Simulation summary

RPBE//rev-vdW-DF2 run on the reaction cyclo[C(CH2CH3)CH(O)CHCHCH]* + O* → cyclo[C(CHCH3)CH(O)CHCHCH]* + OH* on Rh(100) (remark: not checked against measurements) finished: reaction energy (each species adsorbed separately) = -0.20 eV